| crystal | space group | case | functional | remark | result | experiment |
|---|---|---|---|---|---|---|
| Nb3Co2Au3 | Pmma | - | r²SCAN | - | net magnetic moment μ 0.00 μB per atom | - |
| NaAlO2 | P4_12_12 | - | r²SCAN | - | volumetric mass density 2.75 g/cc; energy above the lowest-energy combination of other phases -103 meV per atom | NaAlO2 (β, Pna21): density 2.693 g/cm³ |
| Rb13K4CuC18O18N18 | P1 | - | HSE | - | calculated band gap in the presence of spin-orbit coupling 5.32 eV | - |
| La6CuW2O13Cl5 | P-1 | (1-10) facet | r²SCAN | - | r2SCAN molecular adsorption energy of H2 -0.13 eV | - |
| NaCu5As2S8 | Pm | - | r²SCAN | - | ΔEf -0.37 eV/atom | - |
| ScCo2Al | Fm-3m | (311) facet | r²SCAN | - | workfunction 3.49 eV | - |
| AuSc23Se24S24 | P1 | - | HSE | - | calculated Eg 1.14 eV | - |
| BaSr2SiO5 | I4/mcm | (101) facet | r²SCAN | on (101), next to O and Sr | activation barrier Ea for H2(ads) dissociation calculated with the r2SCAN functional 0.08 eV; r2SCAN saddle-point energy for H2 dissociation -0.09 eV | - |
| Li2CdCl4 | Fd-3m | (310) surface | r2SCAN+rVV10 | - | semilocal ionization energy 7.88 eV; electron affinity at the semilocal level 3.60 eV | - |
| Pt2In3 | P-3m1 | (01-12) facet | r²SCAN | - | surface energy σ 0.82 J/m^2 | - |
| LiTl5Ag4S10 | C2/m | neutral Ag monovacancy (V_Ag), Ag-rich | r2SCAN+rVV10 | - | energy of formation 0.83 eV | - |
| NaAgPdCl4 | Pcca | element: Cl | r2SCAN, initial state alone | - | mean initial-state Cl 2p3/2 core-level binding energy 197.13 eV; maximum Cl 2p3/2 BE difference between sites (initial-state estimate) 0.48 eV | - |
| Ge4Se | Cmcm | - | r2SCAN+rVV10 | - | ΔEf -0.06 eV/atom | - |
| Zr3O | C2/m | - | r²SCAN | - | ΔEf -1.41 eV/atom | - |
| Ni2In2Sn | P3m1 | - | r²SCAN | - | ΔEf -0.17 eV/atom | - |
| Pd4Pb | R-3m | (0001) facet | the study of adsorption in HSE06 (starting from r2SCAN's structures) | on one of two sides that nearly tie | HSE06 ΔE_ads(H) -0.84 eV; ΔΔE_ads(H − S) from HSE06 hybrid DFT 0.00 eV | - |